Simulation summary

We ran PBEsol on Au2Ag2Al (I4/mmm) (lattice parameters set to Pd2Ag2Al values) and found that its resistivity from phonons at 300 K (in the basal plane) is 3.691 μΩ cm, its resistivity from phonons at 300 K (along c) is 4.696 μΩ cm, its electron-phonon coupling constant λ is 0.219 and its electrons' mean free path at 300 K is 25.64 nm.